Calculated properties

Q: What does DFT-PBE give for Pd2Pt2GeSi [P-6m2]?
A: The N(E) within ~0.2 eV of EF is 0.600 states/eV per atom.